formula & space group & functional & remark & ΔH_mix relative to Cu2ZnO4 (Fd-3m) and Cu2CdO4 (Fd-3m) [meV atom⁻¹] \\
\hline
cubic CdCu4O8Zn & F-43m, #216 & DFT-LDA & doubtful: it includes the strain energy of another functional's geometry & 9.394 \\